Simulation summary

hexagonal strontium antimonide SrSb [P-6m2, No. 187]; r²SCAN, harmonic; r2SCAN wavenumber of the lowest Γ-point optical phonon (negative when imaginary): 81 cm⁻¹; maximum Γ-point phonon frequency ω<sub>max</sub> (r²SCAN, no non-analytic term correction): 140 cm⁻¹; softest cell-doubling zone-boundary phonon in r2SCAN (imaginary frequencies given as negative): 44 cm⁻¹; phonon ω<sub>min</sub> (r2SCAN, negative if imaginary, else 0): 0 cm⁻¹; highest phonon frequency calculated with r2SCAN: 148 cm⁻¹; r2SCAN phonon frequency averaged over all modes: 97 cm⁻¹
orthorhombic scandium niobium boride ScNb<sub>2</sub>B<sub>4</sub> [Immm, No. 71]; DFT (r2SCAN); formation energy per atom: -0.87 eV atom⁻¹
ZrSnF6 [Fm-3m]; DFT (r2SCAN); total magnetic moment per atom: 0.00 μB/atom
cubic sodium indium aluminum fluoride NaIn<sub>2</sub>AlF<sub>6</sub> [Fm-3m, No. 225]; DFT-PBEsol; formation energy per atom: -2.63 eV atom⁻¹
orthorhombic samarium gallium antimonide SmGaSb<sub>2</sub> [C222<sub>1</sub>, No. 20]; DFT (r2SCAN); volume per atom: 31.6 Å^3/atom
β-thorium tetrachloride, start: HSE06; GW (G₀W₀@HSE06); theoretical energy band gap: 7.03 eV
Sr2TiH6 [P-3m1]; DFT-PBE; total magnetic moment per atom: 0.00 μB/atom
hexagonal Na<sub>3</sub>BSe<sub>3</sub> [P6<sub>3</sub>/m, No. 176]; DFT (r2SCAN); volume per atom: 25.6 Å^3/atom